Calculated properties

formula & space group & functional & result \\
\hline
LaPd$_2$Ga$_2$ & P4/nmm & r²SCAN & average on-site harmonic force constant for lanthanum 66 N/m; average on-site harmonic force constant for palladium 97 N/m; average on-site harmonic force constant for gallium 106 N/m \\
CH8BeF4LiNO & P21/c & r2SCAN+rVV10 & average on-site harmonic force constant for lithium 94 N/m; average on-site harmonic force constant for beryllium 310 N/m; average on-site harmonic force constant for carbon 868 N/m; average on-site harmonic force constant for oxygen 544 N/m; average on-site harmonic force constant for nitrogen 1007 N/m; average on-site harmonic force constant for hydrogen 255 N/m \\